DFT results

SmSF(100) slab (P4/nmm, tetragonal), 7.7 Å thin film / PBEsol / average distance from each atom to its closest neighbor: 2.495 Å / slab thickness between the outermost nuclei: 7.573 Å / separation of the closest pair of atoms: 2.250 Å
Ra2LaOsO6(110) slab (Fm-3m, cubic), 12.2 Å thin film / r2SCAN (remark: not the ground state) / average distance from each atom to its closest neighbor: 2.167 Å / slab thickness between the outermost nuclei: 11.42 Å / separation of the closest pair of atoms: 1.865 Å
FeAl3 (P42/mnm), (001) surface, 12.6 Å film / r2SCAN / average distance from each atom to its closest neighbor: 2.331 Å / slab thickness between the outermost nuclei: 11.96 Å / separation of the closest pair of atoms: 2.298 Å
ScHfRhCo (F-43m), (110) surface, 6.7 Å film / r2SCAN / average distance from each atom to its closest neighbor: 2.682 Å / slab thickness between the outermost nuclei: 4.730 Å / separation of the closest pair of atoms: 2.606 Å
YFeGe2(11-20) slab (R-3m, rhombohedral), 6.0 Å thin film / PBEsol (remark: not the ground state) / average distance from each atom to its closest neighbor: 2.502 Å / slab thickness between the outermost nuclei: 4.273 Å / separation of the closest pair of atoms: 2.379 Å
Au2Sn(101) slab (I4/mmm, tetragonal), 6.8 Å thin film / r2SCAN / average distance from each atom to its closest neighbor: 2.845 Å / slab thickness between the outermost nuclei: 5.235 Å / separation of the closest pair of atoms: 2.839 Å
Sc7Co2S2(010) slab (Imm2, orthorhombic), 6.8 Å thin film / r2SCAN / average distance from each atom to its closest neighbor: 2.485 Å / slab thickness between the outermost nuclei: 5.371 Å / separation of the closest pair of atoms: 2.369 Å
LiLaGe2 (Pnma), (001) surface, 10.8 Å film / r2SCAN / average distance from each atom to its closest neighbor: 2.695 Å / slab thickness between the outermost nuclei: 9.557 Å / separation of the closest pair of atoms: 2.544 Å